DFT results

Crystal	Space group	Functional	Formation energy per atom [eV/atom]
WCoB	Pnma	DFT-PBE	-0.44
Au3Sn	Pmmn	DFT-r2SCAN	-0.01